Computed values

chromium dioxide, (001)-oriented film, thickness ~7 Å, S replacing the outermost O atoms by r2SCAN → density of states within about 0.2 eV of the Fermi energy 0.283 states/eV per atom, spin polarisation near the Fermi level 99.76 %, maximum site-projected spin moment 2.780 Bohr magnetons
GeBi₂S₂Te₂ (space group R3m) by rev-vdW-DF2 → calculated energy gap 0.71 eV
SiGe₅N₈ (space group Pm), neutral missing N atom (VN) (site 6 of 8), 28-site supercell by PBEsol → mean radial displacement of the defect's first coordination shell (positive outward) 0.146 angstrom, maximum host-atom displacement 0.828 angstrom
PbCdPF (space group P4/nmm), neutral Cd-on-Pb antisite (CdPb), pure-element reservoirs, 32-atom supercell by PET-OMat-S (machine-learned potential) (remark: doubtful: it includes the strain energy of another functional's geometry) → formation energy E_f 0.70 eV